Q: What does transition-state theory on optB88-vdW//r2SCAN+rVV10 give for the reaction Ru(tmm)(CO)3 → Ru(tmm)(CO)2* + CO* (Ru(tmm)(CO)3 = tricarbonyl(trimethylenemethane)ruthenium) at a full inhibitor layer of butanoic acid (bound by nPrCOOH → C4H7O2* + ½ H2; 5.6 per nm²), less one molecule per cell, on bare TiN(100) (1.78 nm² cell, gas at 10 Pa) (remark: not checked against measurements; a higher saddle may lie on the way; from a constrained structure, not a true saddle; with estimated vibrations)?
A: The log10 of the reaction probability per collision (250 °C) is -26.4.

Task: estimate the transition-state theory on r2SCAN+rVV10 result for the reaction [C4H12NSi]* + Mo(PhEt)2 → [C4H12NSi]Mo(PhEt)* + PhEt (Mo(PhEt)2 = bis(ethylbenzene)molybdenum) at a full inhibitor layer of bis(dimethylamino)dimethylsilane (bound by SiMe2(NMe2)2 + H* → SiC4H12N* + C2H7N; 2.1 per nm²) on amorphous SiO2 surface with an OH density of 4.1 nm⁻² (at a gas pressure of 10 Pa, in a 1.45 nm² simulation cell) (remark: not checked against measurements; from a constrained structure, not a true saddle; one patch of a glass that a learned potential made; the slab has a lower form; with estimated vibrations).
Answer: log10 of the reaction probability per collision (250 °C) -18.6